Ba₂Se₃O₈ (space group P1̄, #2)
functional: DFT-r2SCAN
effective mass of electrons: 3.70 m_e